Within HSE06 hybrid DFT, Li on Hf's site in HfO2 (P42/nmc) is found to have a nearest-neighbour distance d<sub>NN</sub> of Li (neighbour: O), charge +2 of 2.01 angstrom, an off-center displacement of Li (charge state +2) of 0.45 angstrom, a nearest-neighbour distance d<sub>NN</sub> of Li (neighbour: O), charge +1 of 1.98 angstrom, an off-center displacement of Li (charge state +1) of 0.48 angstrom, a nearest-neighbour distance d<sub>NN</sub> of Li (neighbour: O), charge -1 of 1.97 angstrom and an off-center displacement of Li (charge state -1) of 0.35 angstrom.